Crystal	Space group	System	Theory	Remark	Result
the reaction N2H4* → NH2NH* + H* on Ru(10-15) precovered with 2.2 tmm per nm²	-	1.35 nm² cell, tmm: trimethylenemethane	harmonic transition-state theory on optB88-vdW//rev-vdW-DF2	the same calculation in rev-vdW-DF2 missed its lab check on clean surfaces' barriers; the layer has a lower arrangement that the search missed; counts from the reactant's rearranged layer; the search may have missed a lower arrangement of the layer; any barrier to entering the layer is left out	log10 of the unblocked reaction probability per gas-surface encounter at 300 °C (no blocking by the layer) 0.0
periclase (MgO)	-	N-B pair (N_O–B_Mg), charge -1, spin 1/2, about Cs symmetry, nucleus: O with 5 Mg at 1.97 to 2.08 Å, 2.4 Å from the atom with the most spin, mean of 2 alike	PBEsol on HSE06 geometries	this charge is never the stable one	isotropic part of the ¹⁷O hyperfine tensor -59.1 MHz; electron–nuclear dipolar coupling constant T for ¹⁷O (A∥ = A_iso + 2T) -5.25 MHz; quadrupolar coupling constant χ of oxygen-17 0.56 MHz; site spin magnetisation (Voronoi-cell integration) 0.043 electrons
homogeneous gas reaction in which Ti(CH₃)Cl₃ and Zn(C₂H₅)₂ swap ligands to yield Ti(C₂H₅)Cl₃ and Zn(C₂H₅)(CH₃)	-	-	ωB97X-D3(BJ)	-	length of the newly formed Ti–C bond in the first product 2.01 Å; BO_Mayer(Ti–C) of the new bond in product 1 1.14; Hirshfeld charge of Ti in the first product 0.44 e; newly formed Zn–C bond distance in product 2 1.94 Å; Mayer bond order between the newly bonded Zn and C atoms in the second product 1.01; charge on the zinc centre in the second product by Hirshfeld partitioning 0.48 e
amorphous ZrSiO4	-	one H2 molecule, at one cell's bottleneck, in a ring of 3 Zr, 2 Si and 5 O atoms, centred 1.6 Å from the nearest atom of the undisturbed glass, closest contact H to O 1.98 Å	PBE0-D3(BJ) on r²SCAN+rVV10 geometries	not checked against measurements; a learned potential made the glass; bonds of the glass change	activation energy for permeation, from the gas phase to the top of the easiest path through the glass 0.88 eV; ETS − E_min for diffusion (TS: highest point of the easiest path through the glass, min: lowest-energy site) 1.04 eV
reactant complex of the gas-phase protolysis MoCp2Cl2 + HI → MoCpCl2I + CpH	-	multiplicity = 1	PBE0-D3(BJ)//ωB97X-D3(BJ)	not checked against measurements	H − H(separated reactants) at 298 K -40.9 kJ mol⁻¹
gaseous AuMe(N2)	-	name: (dinitrogen)(methyl)gold	binary-encounter-Bethe (BEB) theory on G0W0 levels//ωB97X-D3(BJ)	not checked against measurements	Maxwell-averaged electron ionisation rate coefficient ⟨σv⟩ at Te = 2 eV 4.3e-16 m³/s; Maxwell-averaged electron ionisation rate coefficient ⟨σv⟩ at Te = 3 eV 3.2e-15 m³/s; Maxwell-averaged electron ionisation rate coefficient ⟨σv⟩ at Te = 5 eV 1.9e-14 m³/s; Maxwell-averaged electron ionisation rate coefficient ⟨σv⟩ at Te = 10 eV 9.5e-14 m³/s
NiAl	Pm-3m	randomly placed Ga atoms on Al sites, 6.1 per 100 lattice sites, or 12% of the Al sites	r²SCAN on PBEsol geometries	-	estimated relative weight of Ni states in the Fermi-level PDOS 88 %; estimated relative weight of Al states in the Fermi-level PDOS 8 %; estimated relative weight of Ga states in the Fermi-level PDOS 3 %
gaseous Mg(OH)	-	name: hydroxomagnesium	binary-encounter-Bethe (BEB) theory on G0W0 levels//ωB97X-D3(BJ)	not checked against measurements	50 eV total electron ionisation (EI) cross-section 5.50 Å²; 70 eV total electron ionisation (EI) cross-section 5.50 Å²; 100 eV total electron ionisation (EI) cross-section 5.16 Å²; 200 eV total electron ionisation (EI) cross-section 3.96 Å²; 500 eV total electron ionisation (EI) cross-section 2.29 Å²; 1000 eV total electron ionisation (EI) cross-section 1.38 Å²
amorphous 1:2:1 indium-gallium-zinc oxide	-	Zn atom (neighbours O at 1.82, 1.88 and 1.94 Å; nearest metal Ga at 2.72 Å; 3.38 Å from the defect) at an O vacancy (charge +2; the missing O was bonded to 1 In, 1 Ga and 2 Zn; nearest metals Ga at 2.5 Å, In at 2.6 Å, Zn at 2.6 Å, Zn at 3.4 Å and Ga at 3.5 Å)	r²SCAN ΔSCF	not checked against measurements; a learned potential made the glass; without the cell's charged background, about 0.2 eV higher per unit of positive charge	ΔBE(Zn 2p) relative to the Zn mean in the defect-free film 1.10 eV
amorphous InGaZnO₄ generated with a cooling rate of 3 K/ps	-	H on metal at an O vacancy holding two H (charge 0)	HSE06 on r²SCAN geometries	such values missed their lab check, which had only other elements; a learned potential made the glass; some sites include a lasting rearrangement of the glass	mean magnitude of the ²H quadrupolar coupling constant C_Q over 16 sites 0.063 MHz; min. absolute ²H QCC (C_Q, 16 sites) 0.042 MHz; maximum magnitude of the ²H quadrupolar coupling constant C_Q over 16 sites 0.086 MHz; variability (1 SD) in the magnitude of the ²H QCC (C_Q) across 16 sites 0.012 MHz; average of abs(C_Q) for hydrogen-2 over the 3 sites where it is bound to 1 In 0.056 MHz; mean ²H abs(C_Q), 3 sites bonded to 1 In and 1 Zn 0.062 MHz
diamond cubic Si	Fd-3m	interstitial Re, charge 0, spin 1/2, about D2 symmetry, nucleus: Si with 4 Si at 2.35 to 2.39 Å and 1 Re at 2.72 Å, 2.72 Å from the atom with the most spin, mean of 2 alike, the lower in axial coupling's size of 2 such	PBEsol on HSE06 geometries	not a gapped ground state in this method; rough, as it's sensitive to the k-mesh; the isotropic part lacks core polarization	Si-29 contact hyperfine constant 3.53 MHz; anisotropic ²⁹Si hyperfine constant b (A∥ = a + 2b) -0.13 MHz
bare CoSi2(111), ending in a Si-Co-Si trilayer	-	C atom (in CH3; bonded to 3 H, and to Si of the surface) of reacted InMe3 (split into CH3In (on Co and Si), CH3 (on Co and Si) and CH3 (on Si)), coverage 0.91 per nm²	r²SCAN on r²SCAN+rVV10 geometries	other products may be lower	ground-state q_Bader(C) -0.67 e; Bader charge on C in the core-hole state, including the charge of the hole -1.37 e; core-hole-induced increase in the adsorbate's Bader electron count (overestimates CT) 0.48
α-cristobalite SiO₂(101) slab bearing 4.9 single silanols (≡Si-OH) per square nanometer of surface	-	band of the bend of OH bonded to Si (the higher in wavenumber of 2 such; one mode per cell) at the reacting site after the step B-O-H* + HfCl4 → B-O-HfCl3* + HCl (earlier: BCl3 binds at O-H and loses Cl as HCl, then H2O replaces the grafted group's Cl with OH, releasing HCl (twice)), A_cell = 1.6 nm²	r²SCAN+rVV10	such values missed their lab check in r2SCAN+rVV10; the product may have lower forms	ν̃_harm 1057 cm^-1; harmonic wavenumber with deuterium substituted for hydrogen 784 cm^-1
reactant complex of the gas-phase abstraction Rh(Me-amd)(CO)2 + Cl → Rh(CH3NC(CH2)NCH3)(CO)2 + HCl	-	doublet; Me-amd: N,N'-dimethylacetamidinate	PBE0-D3(BJ)//ωB97X-D3(BJ)	not checked against measurements	H − H(separated reactants) at 298 K -177.3 kJ mol⁻¹
InAl₃P₄	P4̄3m	Ti replacing In (Ti_In), ordered alloy	HSE06	this method missed its lab check on levels	emission linewidth at 300 K for electron capture by the +1 charge state 0.27 eV
hydroxylated anatase TiO2(001), with 4.7 terminal OH per nm²	-	C atom (bonded to 2 H, C and Si) of intact adsorbed Si(nPr)(OMe)3, coverage 0.78 per nm²	r²SCAN ΔSCF on r²SCAN+rVV10 geometries	not checked against measurements; the real surface's full reconstruction is left out	core-level C 1s binding-energy shift (relative to C bonded to 2 H, C and Si in gaseous Si(nPr)(OMe)3) -0.31 eV; initial-state part of the C 1s shift (relative to C bonded to 2 H, C and Si in gaseous Si(nPr)(OMe)3) 0.82 eV; final-state (screening) part of the C 1s shift (relative to C bonded to 2 H, C and Si in gaseous Si(nPr)(OMe)3) -1.13 eV
zero-bias MIM junction of FE ZrO₂(001) (Pca2_1) with W(110) on both sides	-	8 cation planes thick, bcc W strained to fit the film, abrupt single-domain model, polarization counted from cubic fluorite, with 1/2 O removed for each outermost cation at its top interface, at the bottom electrode	r²SCAN+rVV10	this method missed its lab check; includes any change in the interface's bonding	change in electron barrier height on polarisation reversal (pointing away from the electrode minus towards it) -0.37 eV; effective charge-screening length l_eff -0.029 Å
Cl on O's site in amorphous In-Ga oxide (In:Ga = 1:5)	-	-	HISS	a learned potential made the glass; not checked against measurements; some of its traps are shallow in r2SCAN, and may ionise in a larger cell	spread (1σ) of the +1/-1 defect transition level over sites 0.35 eV
wet chemical oxidation of the Cd-S bond in CdS (cluster model Cd(OH)(H₂O)₂-SH) by aqueous H₂O₂	-	3 more waters included explicitly, 1 mol dm⁻³ etchant, oxidation proceeds stepwise	ωB97M-V/SMD//B3LYP-D4	this method missed its lab check; probably too high, as this functional overestimates saddles with a long O-O bond; includes the metal's uptake of water; the metal may hold too few waters	ΔG(TS2) vs. separated reactants (S–O forming, Cd–S and O–O breaking, H transfer, 25 °C) 120.0 kJ mol⁻¹
amorphous 2:3:1 indium-gallium-zinc oxide	-	O atom (neighbours Ga at 1.80 Å (which has 4 O), Ga at 1.86 Å (5 O)), pristine structure from quench run 4, 1 eV line broadening, absolute energy scale set by the measured peak of ZnO	r²SCAN with a full core hole	such values missed their lab check; a learned potential made the glass	onset energy of the oxygen K-edge NEXAFS spectrum at the 0.25 Mb level 531.76 eV; centre of gravity of the oxygen K-edge X-ray absorption spectrum over 528–548 eV 538.56 eV; energy of the 1st of 4 peaks in the oxygen K-edge X-ray absorption spectrum 533.3 eV; energy position of oxygen K-edge XANES peak 2 of 4 536.4 eV; energy of the 3rd of 4 absorption maxima at the oxygen K edge 540.8 eV; E_peak (O K-edge XAS, peak 4 of 4) 545.6 eV
NH₂OH-induced Ti-O bond rupture in the Ti(OH)₃-OTi(OH)₃ cluster model of TiO₂ in aqueous media with the reagent's O as the donor atom	-	extra explicit waters: 3, etchant: 1 M, path: new group binds to the metal first	ωB97M-V/SMD//B3LYP-D4	this method missed its lab check; the metal has fewer neighbors than in many solids, so may react far more easily than its film; the metal may hold too few waters; ωB97M-V's barriers on metals are below measured ones; forms with a further bridge, which can be much lower, were left out	ΔE‡_elec(gas) contribution to ΔG‡ (25 °C) 119.6 kJ mol⁻¹; continuum solvation term of the activation Gibbs energy ΔG‡ at 25 °C -82.9 kJ mol⁻¹; ΔZPVE term in ΔG‡ (25 °C) 3.5 kJ mol⁻¹; thermal enthalpy contribution to ΔG‡ at 25 °C -1.9 kJ mol⁻¹; -TΔS term in the Gibbs free energy barrier at 25 °C 2.3 kJ mol⁻¹
the reaction H2O* → OH* + H* on Ir(111) precovered with 1.9 (Cp) per nm²	-	1.61 nm² cell	RPBE//rev-vdW-DF2	the layer has a lower arrangement that the search missed; counts from the reactant's rearranged layer; the top may be too high, as its layer is in a higher form than the reactant's; it binds differently on the clean surface; the clean surface's cell may differ in width	transition-state destabilisation relative to the clean surface, both energies referenced to the gas (positive = less stable) 0.00 eV
antiparallel bilayer of MoGe2N4 in AbBcBbA BaAcAaB stacking	-	sites labeled bottom to top, uppercase for anions and lowercase for cations	r²SCAN+rVV10	-	distance from the top atomic plane of the lower layer to the bottom atomic plane of the upper layer 2.757 Å; frequency of the shearing vibration between rigid layers 23.2 cm^-1; rigid-layer compressional mode frequency 32.5 cm^-1
freestanding (010)-oriented HfO₂ thin film 6 cation layers thick, cut from the ferroelectric orthorhombic Pca2_1 phase	-	polar axis [001], 1 added O (peroxo) per side per 26 Å² cell	LDA on r²SCAN+rVV10 geometries	not checked against measurements; the bare film is only metastable	energy change on O₂ uptake by the bare film to form peroxide, per oxygen atom added (negative if favored) -0.054 eV
monoclinic ZrO2	P21/c	Ir on Zr's site, charge +2, spin 3/2, about C1 symmetry, nucleus: O with 1 Ir at 1.87 Å and 2 Zr at 2.34 to 2.40 Å, 1.87 Å from the atom with the most spin	DD-PBE0 on HSE06 geometries	-	isotropic part of the ¹⁷O hyperfine tensor -9.70 MHz; electron–nuclear dipolar coupling constant T for ¹⁷O (A∥ = A_iso + 2T) 11.0 MHz; quadrupolar coupling constant χ of oxygen-17 -4.78 MHz; site spin magnetisation (Voronoi-cell integration) 0.398 electrons
gaseous ZrCl3(dmp)	-	name: trichloro(3-dimethylaminopropyl)zirconium	binary-encounter-Bethe (BEB) theory on G0W0 levels//ωB97X-D3(BJ)	not checked against measurements	Maxwell-averaged electron ionisation rate coefficient ⟨σv⟩ at Te = 2 eV 7e-16 m³/s; Maxwell-averaged electron ionisation rate coefficient ⟨σv⟩ at Te = 3 eV 6.2e-15 m³/s; Maxwell-averaged electron ionisation rate coefficient ⟨σv⟩ at Te = 5 eV 4.2e-14 m³/s; Maxwell-averaged electron ionisation rate coefficient ⟨σv⟩ at Te = 10 eV 2.2e-13 m³/s
a-InZnO (In:Zn = 5:1)	-	O atom (neighbours Zn at 1.95 Å (which has 4 O), In at 2.14 Å (6 O), In at 2.15 Å (5 O), In at 2.47 Å (6 O)), pristine structure from quench run 1, 1 eV line broadening, absolute energy scale set by the measured peak of ZnO	r²SCAN with half a core hole	such values missed their lab check; a learned potential made the glass	onset energy of the oxygen K-edge NEXAFS spectrum at the 0.25 Mb level 531.34 eV; centre of gravity of the oxygen K-edge X-ray absorption spectrum over 528–548 eV 538.57 eV; energy of the 1st of 3 peaks in the oxygen K-edge X-ray absorption spectrum 533.5 eV; energy position of oxygen K-edge XANES peak 2 of 3 536.3 eV; energy of the 3rd of 3 absorption maxima at the oxygen K edge 540.3 eV
SiH₃-SiH₃ silicon cluster model with its Si-Si bond oxidized by HO₂⁻ in aqueous solution	-	1 extra explicit H2O, 1 M etchant, multistep oxidation	PBE0-D3(BJ)/SMD//B3LYP-D4	this method missed its lab check; in ωB97M-V/SMD it lies below a neighboring minimum, so is no barrier from that side; with so few waters the separated reactants lie too high, so the etchant seems too reactive	G(TS1) − G(separated reactants) for Si–O formation at 25 °C 28.3 kJ mol⁻¹
amorphous 4:1:1 indium-gallium-zinc oxide	-	O atom (neighbours In at 2.10 Å (which has 6 O), In at 2.22 Å (6 O), In at 2.24 Å (6 O), In at 2.30 Å (5 O); 2.74 Å from the defect) at an O vacancy holding one H (charge -1; as H on metal; the missing O was bonded to 4 In; nearest metals In at 1.9 Å, In at 1.9 Å, In at 2.2 Å, In at 2.7 Å and In at 3.9 Å)	r2SCAN	such values missed their lab check; a learned potential made the glass; it may ionize in a larger cell; metals trap two of the electrons, and in HSE06 such forms are almost never as stable as charge +1	nuclear quadrupole coupling constant C_Q of ¹⁷O -2.95 MHz; quadrupolar asymmetry 0.49
ZnO with 25% cation-site Be doping in the layered-hexagonal (h-BN-type) phase, layers held planar	-	epitaxial constraint: wurtzite-phase (0001), biaxial strain 0%, single quasirandom configuration, Zn₃₆Be₁₂O₄₈	r²SCAN+rVV10	-	unit-cell volume per cation site 20.61 Å3; c/a ratio 1.616; σin-plane, mean (+ tensile, − compressive) -11.9 GPa
reaction Hf(CH3O)(MeCp)(CH3)* → Hf(MeCp)(CH3)* + CH3O* on Si-terminated HfSi(210) (axes b < c < a)	-	-	r²SCAN+rVV10//rev-vdW-DF2	this method puts whole depositions too far uphill	ΔEr (each adsorbed species calculated separately) 0.71 eV
amorphous La₂Hf₂O₇ network	-	reaction La-O + NH3 → La-NH2 + H-O of one molecule with one La-O bond, d(La–O) = 2.41 Å, site selected for a low-lying TS and product, La attacked (6 O neighbours), O leaving (1 Hf + 2 La, at 86° and 117° to the bond)	r²SCAN+rVV10	this method missed its lab check on reaction energies; a learned potential made the glass; other bonds change too; the search is unsure in glasses with a metal; the energy may include a settling of the glass	ΔE_rxn (vs. free molecule + empty glass, negative = favourable) -0.21 eV